MnCoZnAs in I41/amd by r²SCAN → mass density 7.32 g/cc, cohesive energy (E_coh) 3.24 eV/atom, DOS at the Fermi level 0.323 per eV per atom
Sr2CuFeO3S in P4/nmm by r²SCAN → E_f -2.11 eV/atom